{"compound": "Br2Pb", "system": "two-dimensional structure, parallel-stacked bilayer, Br on top of Pb", "method": "rev-vdW-DF2", "lattice constant a [Å]": 4.405, "mean NN distance [Å]": 3.057, "thickness excluding van der Waals radii [Å]": 9.745, "vertical separation of the two layer centers [Å]": 6.349}